Compound & Space group & Theory & Result & measured \\
\hline
MgGa2GeN4 & I-42m & r2SCAN meta-GGA & ordinary refractive index 2.256 & - \\
ordered Sc0.5Al0.5N & Pmc2_1 & r2SCAN meta-GGA & index of refraction for a-polarized light 2.320; refractive index nb (E ∥ b) 2.283; refractive index for polarisation parallel to the c-axis 2.363 & - \\
Mg2ZnSe2S & Cmc21 & r2SCAN meta-GGA & index of refraction for a-polarized light 2.149; refractive index nb (E ∥ b) 2.139; refractive index for polarisation parallel to the c-axis 2.166 & - \\
51R-SiC & - & r2SCAN meta-GGA & ordinary refractive index 2.561; refractive index for polarisation parallel to the c-axis 2.609 & SiC (4H, P63mc): refractive index 2.712 (along c); SiC (phase not stated): refractive index 2.6916 (single crystal, at 488 nm, in the basal plane) \\
Cu2Al2SeS3 & C2 & r2SCAN meta-GGA & n for E ∥ (θ = 87° from z, φ = 0° from x) 2.485; n for E ∥ (θ = 3° from z, φ = 180° from x) 2.512 & - \\
Na3LiP2O7 & C222_1 & r2SCAN meta-GGA & index of refraction for a-polarized light 1.526; refractive index nb (E ∥ b) 1.521; refractive index for polarisation parallel to the c-axis 1.530 & - \\
MgAl10O16 & R3m & r2SCAN meta-GGA & ordinary refractive index 1.733; refractive index for polarisation parallel to the c-axis 1.721 & MgAl10O16 (spinel, Fd-3m): refractive index 1.729 (at 589 nm, synthetic, MgO.5Al2O3), refractive index 1.729 (at 589 nm, synthetic) \\
SrYAl3O7 & Cmm2 & r2SCAN meta-GGA & index of refraction for a-polarized light 1.766; refractive index nb (E ∥ b) 1.738; refractive index for polarisation parallel to the c-axis 1.747 & - \\
Cu2Al2Se3S & C2 & r2SCAN meta-GGA & n for E ∥ (θ = 83° from z, φ = 180° from x) 2.574; n for E ∥ (θ = 7° from z, φ = 0° from x) 2.610 & - \\
melilite-type Ho2Be2SiO7 & - & r2SCAN meta-GGA & ordinary refractive index 1.880; refractive index for polarisation parallel to the c-axis 1.837 & - \\
CuAlTeS & I2_12_12_1 & r2SCAN meta-GGA & index of refraction for a-polarized light 2.724; refractive index nb (E ∥ b) 2.713; refractive index for polarisation parallel to the c-axis 2.737 & - \\
Na2ZnSiO4 & Pc & r2SCAN meta-GGA & n for E ∥ (θ = 2° from z, φ = 0° from x) 1.615; n for E ∥ (θ = 88° from z, φ = 180° from x) 1.627 & - \\